Computed values

Compound & Space group & Theory & Direct-transition absorption onset at α = 1 × 10⁴ cm⁻¹ [eV] & Computed offset of the absorption onset above the band gap [eV] & Direct-transition absorption onset at α = 10 × 10⁴ cm⁻¹ [eV] & Direct absorption coefficient at 589 nm [per μm] & Ideal solar cell efficiency η (thickness L = 0.5 μm, direct absorption) [%] \\
\hline
KGeIO6 & P312 & r²SCAN shifted to the HSE06 gap & 5.17 & 0.53 & 5.49 & 0.00 & 0.0 \\
BaAl4Se7 & #31 & r²SCAN+rVV10 shifted to the HSE06 gap & 3.72 & 0.44 & 4.11 & 0.00 & 0.5 \\